Calculated properties

Crystal & Space group & Case & Functional & Result \\
\hline
YNbS$_{4}$ & C2/c, no. 15 & - & PBEsol & formation energy -1.36 eV per atom \\
Ba$_{2}$HgAs$_{2}$ & Cmc2$_{1}$, no. 36 & -2.4% biaxial strain parallel to (001), zero out-of-plane strain & HSE06 & theoretical band gap 0.70 eV \\
Hf$_{3}$PtCu$_{2}$Zn$_{3}$ & P$\bar{6}$2m, no. 189 & - & PBEsol & density 12.24 g/cm³; mean distance to the nearest neighbour 2.589 Å; lattice constant a 6.831 Å; lattice constant c 3.538 Å; mean distance from the Pt site to its 9 nearest neighbours 2.629 Å \\
SiSn & P6$_{3}$mc, no. 186 & - & r²SCAN & volume 27.2 Å³ per atom \\
Fe$_{8}$Rh$_{3}$Mn$_{2}$Ni$_{3}$ & Amm2, no. 38 & - & MACE-MPA-0 (machine-learned potential) & formation energy 0.02 eV per atom \\
Ti$_{3}$RuZn$_{2}$ & I4/mmm, no. 139 & I4/mmm-type order, 56% pairs of dissimilar atoms & HSE06 & theoretical band gap 0.00 eV \\
Hf2TaPdSi4 & Pmm2 & - & r²SCAN-L & density of states within about 0.2 eV of the Fermi level 0.551 states/eV per atom \\
C4H6 & C2/m & -0.75% biaxial strain in the (001) plane & LDA & volume 7.6 Å³ per atom \\